{"compound": "a-InGaZnO4 (low density, 4.75 g/cc)", "system": "O vacancy holding one H (charge 0; as H on metal; the missing O was bonded to 3 In; nearest metals In at 2.3 Å, In at 2.3 Å, In at 3.0 Å, Zn at 3.2 Å and Ga at 3.2 Å)", "method": "HSE06 on r2SCAN geometries", "remark": "not checked against measurements; a learned potential made the glass; this form is never the stable one in HSE06", "standard deviation of the whole ESR pattern from In, Ga and H hyperfine splittings [mT]": 594.6, "standard deviation of the whole ESR pattern from In, Ga and H hyperfine splittings (without the nucleus that adds most) [mT]": 11.3, "participation ratio of the spin (as a share of a cell of about 170 atoms)": 0.025}